Simulation summary

formula; symmetry; system; functional; remark; result
SiO2(101) surface (α-cristobalite) bearing 4.9 OH/nm² as single silanols; -; reaction O-H* + B2H6 → O-B2H5* + H2 (first ligand exchange), in-plane supercell area 1.63 nm²; r2SCAN+rVV10; -; change in zero-point energy on adsorption, before reaction 0.04 eV
reaction TaCp(CO)* → Ta(CO)* + (Cp)* on N-terminated ε-TaN(10-11); -; -; harmonic transition-state theory on r2SCAN+rVV10//rev-vdW-DF2; "the same calculation in rev-vdW-DF2 missed its lab check on barriers; no saddle, and the path may rise further"; "log10 of the forward rate constant in s⁻¹ at 200 °C -3.6; log10 of the forward rate constant in s⁻¹ at 300 °C -0.8; log10 of the forward rate constant in s⁻¹ at 400 °C 1.2; log10(k_rev/s⁻¹) at 300 °C, per site at unit coverages 9.8"
monoclinic ZnGaInO4; P2/m, No. 10; Si replacing Ga (Si(Ga)), Ga and Zn ordered in rows, charge +1, atom: O with 1 Si at 1.64 Å and 2 Zn at 2.04 Å, 1.6 Å from the defect; PBEsol ΔSCF on r2SCAN geometries; such values missed their lab check; "O 1s core-level shift relative to the same site in the perfect crystal 0.80 eV; O 1s XPS chemical shift vs. the mean of all oxygen sites in the defect-free crystal 0.89 eV"
initially bare Ag(111), after adsorbing 4.6 I per nm²; -; reaction HI(g) → I(surface) + 1/2 H2(g), 0.86 nm² cell; rev-vdW-DF2//r2SCAN+rVV10; r2SCAN+rVV10 missed its lab check; integral reaction energy at this coverage, averaged from zero coverage -1.55 eV
adsorbate-free amorphous HfO2; -; reaction Hf(CF3COO)3* + CF3COOH(g) → Hf(CF3COO)4* + H* (on O) at a top Hf atom (originally bonded to 5 O), 1.19 nm² slab cell; ωB97M-V//r2SCAN+rVV10; "not checked against measurements; a state may be metastable; crowded by its periodic images; one patch of a glass that a learned potential made"; ΔE_rxn for the ligand-uptake step -1.06 eV
elementary step AlI4* + * → AlI3* + I* on Al3Ta(110) with Al termination; -; -; harmonic transition-state theory on RPBE//rev-vdW-DF2; -; log10(k_rev/s⁻¹) at 300 °C, per site at unit coverages 3.7
gas-phase abstraction Ru(Me-amd)2(CO)2 + H → Ru(CH3NC(CH3)NCH2)(Me-amd)(CO)2 + H2; -; Me-amd: N,N'-dimethylacetamidinate; PW6B95-D3(BJ)//ωB97X-D3(BJ); the same calculation in ωB97M-V missed its lab check on transition metals' reaction enthalpies; heat of reaction ΔH at 298 K -86.3 kJ/mol
monoclinic Ga2O3; -; O vacancy, O_3c site (2 oct. Ga nearest neighbors), charge-neutral, defect conc. 1E20/cm³, directional avg.; PBEsol (partly with r2SCAN force constants) + T-matrix and Boltzmann transport; "the same calculation in r2SCAN missed its lab check; probably a little high, from the phonon mesh; a lower structure may have been missed; this charge state may not be the stable one"; "reduction in lattice thermal conductivity at 300 K 21 %; extra thermal resistivity at T = 300 K 15 m K/kW"